the gas-phase reaction TaCpCl4 → TaCpCl3 + Cl was studied in a collision-limit estimate on r²SCAN-D4//PBE0-D3(BJ) (remark: not checked against measurements), where its log10 k_∞ (s⁻¹), upper bound, 200 °C equals -18.0, its log10 k_∞ (s⁻¹), upper bound, 300 °C equals -11.7 and its log10 k_∞ (s⁻¹), upper bound, 400 °C equals -7.2.
the reaction WO2I* → WO2* + I* on Si-terminated tetragonal WSi2(112) was studied in harmonic transition-state theory on optB88-vdW//rev-vdW-DF2 (remark: the same calculation in rev-vdW-DF2 missed its lab check on barriers), where its 200 °C forward rate constant, log10(k/s⁻¹) equals 10.5, its 300 °C forward rate constant, log10(k/s⁻¹) equals 10.8 and its 400 °C forward rate constant, log10(k/s⁻¹) equals 11.0.